Simulation summary

Ti₂SiGe [C2/m]
functional: PW91
density of states within about 0.2 eV of the Fermi energy: 0.529 states/eV per atom
⟨vF⟩: 3.398 10⁵ m/s

GdSb [Fm-3m], (001)-oriented surface, film 12.2 angstroms in thickness
functional: DFT-LDA
average nearest-neighbour interatomic distance: 3.030 Å
height difference between the highest and lowest nuclei in the film: 9.377 Å
closest atom–atom distance: 2.999 Å